When P substituted for Mo at the coincidence interface of tetragonal MoSi₂(110) and the Ti(0001) surface (0.71 nm² of interface per solute atom, supercell with 4:9 surface cells, rotation angle 0.1°, in-plane strains in Ti of 2.8% and 2.5%) is calculated with r2SCAN (remark: this method missed its lab check; an idealized interface, with no sites tried inside the Ti; the conductor would break within itself first), the Rice-Wang change in the work of separation per solute atom (negative if embrittling) (solute on the MoSi2 fracture surface) is 0.79 eV and the change in the work of separation per area (solute on the MoSi2 fracture surface) is 0.18 J/m².
When Au at the Mo Σ3 (112) symmetric tilt GB with [11̄0] tilt axis (bcc) (A = 0.73 nm² per solute) is calculated with r2SCAN (remark: only its sign was checked against measurements), the Rice-Wang change in the work of separation per solute atom (negative if embrittling) (solute left where the cleavage finds it) is -1.32 eV and the change in the work of separation per area (solute left where the cleavage finds it) is -0.29 J/m².
When Ga segregant at the coincidence interface between Cu(111) and β-Si₃N₄(0001) (0.50 nm² of interface per solute atom, surface cell ratio 9:1, relative rotation 0°, residual Si₃N₄ strain -0.3% / -0.3%) is calculated with PBEsol (remark: the same calculation in r2SCAN missed its lab check; an idealized interface, with no sites tried inside the Si3N4; the fracture surfaces are metastable; the conductor would break within itself first; holds only for this coverage, as the guest rebuilds the face; includes a transfer of charge that parted faces wouldn't have), the Rice-Wang change in the work of separation per solute atom (negative if embrittling) (solute on the Si3N4 fracture surface) is -0.86 eV.
We ran r2SCAN on Zn at the Σ7 (0001) twist GB in hcp Ru (A = 1.33 nm² per solute) (remark: only its sign was checked against measurements) and found that its Rice-Wang change in the work of separation per solute atom (negative if embrittling) (solute at its most stable site on either fracture surface) is -0.69 eV and its change in the work of separation per area (solute at its most stable site on either fracture surface) is -0.08 J/m².
We ran RPBE on B segregated at the Σ9 (221)[11̄0] symmetric tilt grain boundary in bcc W (A = 0.90 nm² per solute) (remark: only its sign in r2SCAN was checked against measurements) and found that its Rice-Wang change in the work of separation per solute atom (negative if embrittling) (solute at its most stable site on either fracture surface) is 0.68 eV.
We ran RPBE on Sn segregated to the coincidence interface between Mo(110) and N-terminated wurtzite AlN(0001̄) (0.84 nm² of interface per solute atom, surface cell ratio 6:5, relative rotation 19.5°, residual AlN strain 1.4% / -0.6%) (remark: the same calculation in r2SCAN missed its lab check; an idealized interface, with no sites tried inside the AlN; includes a transfer of charge that parted faces wouldn't have) and found that its Rice-Wang change in the work of separation per solute atom (negative if embrittling) (solute on the AlN fracture surface) is -3.57 eV.
We ran RPBE on interfacial W in the Cu(111)/N-TiN(111) coincidence interface (N-terminated TiN) (0.66 nm² of interface per solute atom, surface cell ratio 4:3, relative rotation 30°, residual TiN strain -2.4% / -2.4%) (remark: the same calculation in r2SCAN missed its lab check; an idealized interface, with no sites tried inside the TiN; the two sides sheared, so it depends on the coverage) and found that its Rice-Wang change in the work of separation per solute atom (negative if embrittling) (solute on the TiN fracture surface) is -0.35 eV.
We ran RPBE on Co at the coincidence interface of Ir(111) with bcc Ta(110) (one solute atom per 0.77 nm², matched at 6:5 surface cells, rotated by 19.5°, Ta strained by 0.8% and -1.3%) (remark: the same calculation in r2SCAN missed its lab check; an idealized interface, with no sites tried inside the Ta; the conductor would break within itself first) and found that its Rice-Wang change in the work of separation per solute atom (negative if embrittling) (solute on the Ir fracture surface) is -0.13 eV.
We ran PBEsol on Mo at the coincidence interface of Cu(111) with Ta-terminated WC-type TaN(0001) (one solute atom per 0.66 nm², matched at 4:3 surface cells, rotated by 30°, TaN strained by -0.6% and -0.6%) (remark: the same calculation in r2SCAN missed its lab check; an idealized interface, with no sites tried inside the TaN; the conductor would break within itself first) and found that its Rice-Wang change in the work of separation per solute atom (negative if embrittling) (solute on the TaN fracture surface) is 0.70 eV.
When Ru at a Sc site of the [11̄0] Σ3 (112) symmetric tilt grain boundary in ordered L1_2 Al₃Sc (A = 1.64 nm² per solute) is calculated with r2SCAN (remark: not checked against measurements; the host has moments that may be an artifact; the cut leaves faces that lie above the crystal's plain ones), the Rice-Wang change in the work of separation per solute atom (negative if embrittling) (solute left where the cleavage finds it) is 0.11 eV, the change in the work of separation per area (solute left where the cleavage finds it) is 0.01 J/m² and the free-surface segregation energy from a substitutional site in bulk Al3Sc (negative if bound) (solute left where the cleavage finds it) is -1.36 eV.
We ran RPBE on Zn at the coincidence interface of Ru(0001) with Ta-terminated WC-type TaN(0001) (one solute atom per 1.01 nm², matched at 16:13 surface cells, rotated by 13.9°, TaN strained by 2.2% and 2.2%) (remark: the same calculation in r2SCAN missed its lab check; an idealized interface, with no sites tried inside the TaN; the conductor would break within itself first) and found that its Rice-Wang change in the work of separation per solute atom (negative if embrittling) (solute on the Ru fracture surface) is -0.76 eV.
When W on the Co sublattice at the Σ5 (310)[001] symmetric tilt GB of CoSi₂ with the fluorite structure (A = 0.89 nm² per solute) is calculated with RPBE (remark: not checked against measurements; a lower, rearranged form isn't counted; the host has moments that may be an artifact; the fracture surfaces are metastable), the Rice-Wang change in the work of separation per solute atom (negative if embrittling) (solute at its most stable site on either fracture surface) is -0.34 eV.
When Cu substituting for Al at the RuAl(110)/Ta-terminated WC-type TaN(0001) coincidence interface (1.51 nm² of interface per solute atom, surface cell ratio 6:10, relative rotation 24.7°, residual TaN strain 1.6% / -0.5%) is calculated with RPBE (remark: the same calculation in r2SCAN missed its lab check; an idealized interface, with no sites tried inside the TaN; the conductor would break within itself first), the Rice-Wang change in the work of separation per solute atom (negative if embrittling) (solute on the RuAl fracture surface) is 0.19 eV.
When oxygen atom occupying an interstitial hole at the (112̄2) twin grain boundary in WC-type TaN (A = 0.84 nm² per solute) is calculated with r2SCAN (remark: not checked against measurements; the host has moments that may be an artifact), the Rice-Wang change in the work of separation per solute atom (negative if embrittling) (solute at its most stable site on either fracture surface) is -1.45 eV, the change in the work of separation per area (solute at its most stable site on either fracture surface) is -0.28 J/m² and the free-surface segregation energy from an interstitial site in bulk TaN (negative if bound) (solute at its most stable site on either fracture surface) is -5.32 eV.
When interfacial Na at coincident Cu(111)/Ru(0001) (0.72 nm² of interface per solute atom, supercell with 13:12 surface cells, rotation angle 16.1°, in-plane strains in Ru of -2.7% and -2.7%) is calculated with PBEsol (remark: the same calculation in r2SCAN missed its lab check; an idealized interface, with no sites tried inside the Ru; the conductor would break within itself first), the Rice-Wang change in the work of separation per solute atom (negative if embrittling) (solute on the Cu fracture surface) is -2.49 eV.
When C (interstitial) at the TiSi₂(001)∥TiN(111) coincidence interface (Strukturbericht C54 TiSi₂, N-terminated TiN) (1.38 nm² per solute atom, 7:19 coincidence of surface unit cells, 4.2° in-plane rotation, strain in TiN of -3.1% and -3.6%, a-axis shortest and c-axis longest) is calculated with PBEsol (remark: the same calculation in r2SCAN missed its lab check; an idealized interface, with no sites tried inside the TiN; may depend strongly on the coverage; the conductor would break within itself first; the fracture surfaces are metastable), the Rice-Wang change in the work of separation per solute atom (negative if embrittling) (solute on the TiSi2 fracture surface) is -0.73 eV.
We ran PBEsol on interstitial F at the coincidence interface of C54 TiSi2(001) with Si-terminated 3C-SiC(111) (one solute atom per 0.59 nm², matched at 3:7 surface cells, rotated by 10.7°, SiC strained by 1.6% and 1%, with a the shortest axis and c the longest) (remark: the same calculation in r2SCAN missed its lab check; an idealized interface, with no sites tried inside the SiC; may depend strongly on the coverage) and found that its Rice-Wang change in the work of separation per solute atom (negative if embrittling) (solute on the TiSi2 fracture surface) is -3.17 eV.
When Ti substituting for Al at the Σ7 (321)[-111] symmetric tilt grain boundary in CsCl-type RuAl (one solute atom per 1.00 nm²) is calculated with r2SCAN (remark: not checked against measurements; the host has moments that may be an artifact), the Rice-Wang change in the work of separation per solute atom (negative if embrittling) (solute at its most stable site on either fracture surface) is -0.05 eV, the change in the work of separation per area (solute at its most stable site on either fracture surface) is -0.01 J/m² and the free-surface segregation energy from a substitutional site in bulk RuAl (negative if bound) (solute at its most stable site on either fracture surface) is -0.02 eV.
When Fe at the Σ11 (113)[1-10] symmetric tilt grain boundary in fcc Cu (one solute atom per 0.85 nm²) is calculated with r2SCAN (remark: only its sign was checked against measurements), the Rice-Wang change in the work of separation per solute atom (negative if embrittling) (solute at its most stable site on either fracture surface) is -0.04 eV and the change in the work of separation per area (solute at its most stable site on either fracture surface) is -0.01 J/m².
When interfacial Mg in the Rh(111)/N-TiN(111) coincidence interface (N-terminated TiN) (1.00 nm² of interface per solute atom, surface cell ratio 16:13, relative rotation 13.9°, residual TiN strain -0.4% / -0.4%) is calculated with r2SCAN (remark: this method missed its lab check; an idealized interface, with no sites tried inside the TiN; the host has moments that may be an artifact), the Rice-Wang change in the work of separation per solute atom (negative if embrittling) (solute on the TiN fracture surface) is -0.63 eV and the change in the work of separation per area (solute on the TiN fracture surface) is -0.10 J/m².
We ran RPBE on the Si-decorated coherent Ir(111)/Ru(0001) interface (0.77 nm² of interface per solute atom, supercell with 1:1 surface cells, rotation angle 0°, in-plane strains in Ru of 0.5% and 0.5%) (remark: the same calculation in r2SCAN missed its lab check; an idealized interface, with no sites tried inside the Ru; the conductor would break within itself first) and found that its Rice-Wang change in the work of separation per solute atom (negative if embrittling) (solute on the Ir fracture surface) is -0.87 eV.
We ran PBEsol on Cu substituting for Ti at the Σ5 (210)[001] symmetric tilt grain boundary in rock-salt TiN (one solute atom per 0.80 nm²) (remark: not checked against measurements) and found that its Rice-Wang change in the work of separation per solute atom (negative if embrittling) (solute at its most stable site on either fracture surface) is -0.65 eV.
We ran RPBE on Ti replacing Si at the (103)[010] STGB in C11b MoSi₂ (A = 0.99 nm² per solute) (remark: not checked against measurements) and found that its Rice-Wang change in the work of separation per solute atom (negative if embrittling) (solute at its most stable site on either fracture surface) is 0.13 eV.
When W substituting for Al at the (211) twin boundary in θ-CuAl2 (one solute atom per 0.74 nm²) is calculated with RPBE (remark: not checked against measurements), the Rice-Wang change in the work of separation per solute atom (negative if embrittling) (solute at its most stable site on either fracture surface) is 0.59 eV.